Relaxed structures from a DFT study of these cases:
- a Ga dangling bond (backed by two As and one O) with added Br near the interface of Al2O3 on cation-terminated In0.5Ga0.5As(001)
- a Ga dangling bond (backed by two As and one O) near the interface of Al2O3 on cation-terminated In0.5Ga0.5As(001)

They can include metastable forms and reference structures, such as a clean host or a free molecule. Learned potentials proposed many of the starting structures, and made any amorphous part.

A periodic cell (Al58As48BrGa28HIn28O98), relaxed in HSE06:
262
Lattice="11.849 0 0 0 11.7451 0 0.4268 0.5867 31.418" pbc="T T T"
In 6.518 5.628 0.03
In 0.502 0.092 0.078
Ga 9.092 3.122 0.081
O 7.872 10.57 0.129
Ga 2.672 3.3 0.242
In 11.421 6.6 0.277
In 6.147 0.041 0.462
Ga 2.933 9.155 0.85
Ga 8.973 9.258 0.845
As 4.396 4.731 1.521
As 7.651 1.802 1.654
As 10.262 4.699 1.656
As 1.687 1.667 1.834
As 1.548 7.467 1.824
As 7.532 7.457 1.755
As 10.557 10.767 1.875
As 4.439 10.62 2.013
In 0.053 3.218 3.123
In 5.936 3.262 3.077
Ga 9.032 0.364 3.217
Ga 3.11 6.082 3.184
Ga 8.895 6.069 3.243
In 6.01 8.958 3.294
In 0.091 9.114 3.314
Ga 3.019 0.345 3.396
As 1.69 4.64 4.629
As 7.641 10.545 4.622
As 4.472 1.802 4.716
As 10.317 1.84 4.711
As 7.521 4.632 4.688
As 4.341 7.591 4.731
As 10.306 7.577 4.67
As 1.685 10.551 4.788
In 6.044 0.252 6.128
In 0.102 6.135 6.109
Ga 8.965 9.082 6.128
In 11.893 0.315 6.159
Ga 3.042 3.224 6.153
Ga 8.923 3.235 6.177
In 5.982 6.139 6.166
Ga 3.03 9.086 6.223
As 7.585 1.742 7.637
As 1.665 1.766 7.621
As 4.387 4.683 7.637
As 10.325 4.704 7.601
As 1.642 7.613 7.637
As 7.58 7.639 7.608
As 4.422 10.571 7.626
As 10.31 10.559 7.609
Ga 3.032 0.29 9.077
Ga 8.957 0.279 9.09
In 5.987 3.219 9.1
In 11.897 3.224 9.081
Ga 3.022 6.152 9.082
Ga 8.971 6.181 9.063
In 5.986 9.09 9.099
In 11.888 9.093 9.091
As 1.621 4.724 10.537
As 7.605 4.718 10.53
As 1.637 10.576 10.536
As 10.325 1.746 10.564
As 4.383 1.758 10.561
As 4.394 7.596 10.552
As 10.319 7.617 10.579
As 7.583 10.561 10.55
In 6.02 0.313 12.014
Ga 2.981 3.252 11.964
Ga 8.969 3.26 12
In 6.036 6.177 12.034
Ga 2.977 9.058 11.959
Ga 8.929 9.087 12.018
In 11.917 0.289 12.055
In 11.925 6.171 12.078
As 4.361 10.532 13.35
As 4.378 4.693 13.414
As 7.597 1.832 13.467
As 1.617 1.856 13.486
As 10.319 4.699 13.537
As 7.604 7.635 13.545
As 10.287 10.546 13.477
As 1.629 7.687 13.55
Ga 3.022 0.282 14.746
Ga 8.957 0.33 14.892
In 5.865 3.184 14.918
Ga 3.079 6.178 14.89
In 5.964 9.185 14.887
In 11.856 3.249 15.085
Ga 9.025 6.193 15.057
In 11.706 9.001 15.05
As 1.534 10.717 16.19
As 4.517 1.424 16.317
As 7.462 10.772 16.319
As 1.863 4.626 16.391
As 7.529 4.566 16.371
As 4.493 7.604 16.382
As 10.351 1.627 16.526
As 10.42 7.437 16.701
Ga 2.889 9.124 17.396
Ga 8.784 9.088 17.465
Ga 3.104 2.834 17.63
In 6.435 6.443 17.774
Ga 8.702 2.876 17.851
In 0.417 0.501 18.032
O 1.57 8.006 18.162
In 6.117 0.367 18.281
O 7.375 8.164 18.356
In 1.246 6.004 18.464
O 1.646 2.109 18.616
O 7.864 1.555 18.924
O 4.314 3.352 18.959
Br 9.643 4.674 19.099
O 2.817 10.057 19.085
O 8.775 10.139 19.113
O 4.399 0.709 19.602
O 3.269 6.014 19.561
Al 1.381 8.963 19.616
Al 7.247 9.28 19.735
O 5.753 10.243 19.668
Al 4.553 4.847 19.81
O 5.989 5.889 19.758
O 11.535 9.307 19.843
O 0.891 4.57 19.922
O 11.68 11.735 19.945
Al 1.228 2.882 20.149
Al 10.223 10.6 20.123
Al 4.07 10.794 20.143
Al 4.442 2.248 20.599
O 12.019 6.981 20.583
Al 8.062 1.471 20.756
O 11.513 2.461 20.84
O 6.328 2.228 20.906
O 2.388 8.375 20.956
O 9.61 0.462 21.109
Al 3.126 6.836 21.087
O 2.674 2.864 21.156
O 7.246 8.193 21.174
Al 6.247 6.703 21.346
O 4.776 4.038 21.38
Al 0.539 5.502 21.354
Al 11.089 8.319 21.354
O 9.652 9.512 21.413
Al 11.455 0.806 21.631
O 8.618 3.048 21.565
O 3.246 10.649 21.806
Al 10.353 3.275 21.949
Al 6.802 3.668 21.934
O 7.39 11.927 21.92
O 4.613 6.907 21.992
O 2.217 5.664 22.097
O 4.381 1.192 22.184
O 11.023 4.888 22.288
O 6.987 5.426 22.337
O 1.284 0.902 22.397
Al 3.14 4.051 22.477
O 9.957 7.37 22.464
Al 8.551 8.531 22.478
O 0.411 9.066 22.524
Al 2.224 9.278 22.485
Al 6.046 1.076 22.635
Al 9.027 11.475 22.803
Al 2.929 12.135 22.812
O 10.907 11.421 23.025
O 11.053 2.309 23.269
O 6.575 2.68 23.378
Al 10.32 6.027 23.514
O 1.647 3.729 23.62
O 2.943 8.093 23.628
O 4.221 4.725 23.727
O 8.591 9.943 23.65
Al 1.065 2.046 23.793
Al 3.84 6.53 23.823
O 7.651 7.671 23.817
Al 11.864 10.22 23.821
O 8.891 1.132 23.964
Al 7.313 5.976 24.038
O 1.846 10.318 24.085
O 8.988 5.169 24.248
O 2.845 1.288 24.359
O 6.231 12.188 24.391
O 11.801 6.355 24.452
Al 7.393 1.754 24.61
Al 1.225 5.095 24.733
O 5.324 6.798 24.735
Al 10.351 1.672 24.918
Al 8.217 8.928 25.081
Al 2.449 8.957 25.095
O 12.129 1.439 25.243
O 6.844 4.778 25.249
O 11.071 9.548 25.238
Al 5.091 4.637 25.265
O 2.67 5.929 25.254
O 6.397 9.534 25.396
O 9.519 7.553 25.542
Al 8.576 4.136 25.723
Al 11.448 7.763 25.709
O 10.279 3.354 25.799
Al 3.735 1.459 25.89
Al 5.438 8.147 25.891
Al 6.129 11.214 25.873
O 4.669 3.018 25.987
O 7.883 2.511 26.062
O 1.29 8.301 26.214
O 3.77 8.74 26.216
O 9.79 0.496 26.3
O 1.072 4.3 26.316
O 4.625 11.81 26.548
O 8.634 9.69 26.676
Al 10.326 10.499 26.695
Al 0.779 1.041 26.847
O 4.562 5.354 26.911
Al 2.653 5.099 27.024
O 2.433 1.48 27.126
Al 11.46 3.656 27.101
O 11.173 6.568 27.059
Al 9.41 6.651 27.052
O 6.602 7.464 27.086
O 12.136 11.169 27.066
O 6.992 12.048 27.223
O 8.748 5.049 27.259
Al 8.499 1.288 27.389
Al 2.639 8.085 27.596
Al 4.882 3.661 27.751
O 11.592 2.06 27.881
O 1.953 6.446 27.985
Al 7.664 8.837 28.021
Al 5.625 6.332 28.133
O 3.131 3.804 28.212
O 10.856 9.45 28.209
O 4.197 7.554 28.411
O 6.092 9.699 28.436
Al 5.449 12.116 28.359
O 4.941 2.095 28.489
O 8.776 2.68 28.535
O 6.282 4.62 28.484
Al 12.143 6.201 28.452
O 8.893 7.467 28.459
Al 0.405 10.399 28.613
Al 8.022 4.231 28.725
O 11.781 4.49 28.69
O 1.999 9.518 28.683
Al 3.11 1.948 28.762
O 9.27 12.074 28.854
O 3.744 11.896 29.14
Al 10.635 1.37 29.247
Al 5.226 8.56 29.424
Al 10.017 8.474 29.452
O 8.473 9.513 29.495
O 11.472 7.186 29.681
O 11.803 11.746 29.728
O 6.205 7.107 29.754
Al 3.06 10.468 29.756
Al 8.093 11.161 29.784
O 6.536 12.023 29.84
O 1.744 2.118 29.919
Al 0.659 3.522 30.023
O 8.324 4.753 30.445
O 10.907 2.666 30.562
O 4.209 9.373 30.579
H 4.147 3.236 30.696
O 1.503 4.632 31.071
O 10.449 8.783 31.182
O 2.173 10.772 31.239
